- SrCo4As12 (space group Im-3): HSE magnitude of the largest Co magnetic moment within atomic spheres 0.85 μB
- Ag7PbF12 (space group Cm): HSE magnitude of the largest Ag magnetic moment within atomic spheres 0.55 μB, magnitude of the largest F magnetic moment within atomic spheres 0.12 μB
- CaIrCl6 (space group C2/m): HSE magnitude of the largest Ir magnetic moment within atomic spheres 0.58 μB
- C20H8F12N2O8Ru2 (space group P-1): HSE magnitude of the largest Ru magnetic moment within atomic spheres 0.76 μB
- Zn3V9O16 (space group C2): HSE magnitude of the largest V magnetic moment within atomic spheres 1.81 μB
- GeV2O6 (space group P-1): HSE magnitude of the largest V magnetic moment within atomic spheres 0.79 μB
- YAc2MoO6 (space group P2_1/c): HSE magnitude of the largest Mo magnetic moment within atomic spheres 1.72 μB
- C18H24CuN2O16S2 (space group P-1): HSE magnitude of the largest Cu magnetic moment within atomic spheres 0.79 μB
- Bi6FeP2O14F2 (space group C2/c): HSE magnitude of the largest Fe magnetic moment within atomic spheres 3.34 μB
- NaMn3(CO3)4 (space group R32): HSE magnitude of the largest Mn magnetic moment within atomic spheres 4.03 μB
- AmV2O5 (space group Pmmn): HSE magnitude of the largest Am magnetic moment within atomic spheres 5.61 μB, magnitude of the largest V magnetic moment within atomic spheres 1.03 μB
- CoCr2GeO6 (space group R3): HSE magnitude of the largest Co magnetic moment within atomic spheres 2.56 μB, magnitude of the largest Cr magnetic moment within atomic spheres 2.50 μB